Calculated properties

| compound | symmetry | system | method | remark | Σμ_i over all atoms in the 24-atom cell [μ_B] |
|---|---|---|---|---|---|
| CoSi<sub>2</sub> | Fm-3m, no. 225 | free-standing [110] nanowire (d = 1.01 nm), 24-atom Co<sub>8</sub>Si<sub>16</sub> repeat unit | DFT (r2SCAN) | magnetic here, unlike the bulk, perhaps spuriously; another spin state competes | 0.15 |